Simulation summary

crystal, space group, theory, K0 [GPa]
Zn2Fe7O12, "I4_1/amd, tetragonal", r²SCAN+U, 182
MgInGaF6, Pnma, DFT-r2SCAN, 49
ScInSe2, "R-3m, rhombohedral", r²SCAN+rVV10, 48
Sr2CdAs2, "Cmc2_1, orthorhombic", r²SCAN+rVV10, 45
CrVO3, "R-3, rhombohedral", r²SCAN+U, 229
Si3S5, P-1, r²SCAN+rVV10, 14
YWPd6, P4/mmm, DFT-r2SCAN, 175
Co4Rh5Zn, "P4/mmm, tetragonal", DFT-r2SCAN, 217
Ta3Al2C2, "R-3m, rhombohedral", DFT-r2SCAN, 189
CdI2-type germanium diiodide, "P-3m1, trigonal", r²SCAN+rVV10, 18
ordered Ga0.5Al0.5P6N11, "Pm, monoclinic", r²SCAN+rVV10, 181
Al2SiSe, "P-4m2, tetragonal", r²SCAN+rVV10, 67
Ti5PtB8, "Pmmm, orthorhombic", DFT-r2SCAN, 250
GdTaO4, P2/c, DFT-r2SCAN, 159
Zn23Cr7TiSnN32, "Cm, monoclinic", DFT-r2SCAN, 164
Sc8ThN9, "P-31m, trigonal", DFT-r2SCAN, 203